Computed values

crystal, symmetry, system, functional, result
indium niobate (InNbO4), P2/c, "Bi_Nb center, 1 in 4", DFT (PBEsol), substitution energy 6.8 eV
CdZn4S3Te2, Imm2, "(010) surface, 8.1 Å film", r2SCAN meta-GGA, ionization potential (IP) 5.1 eV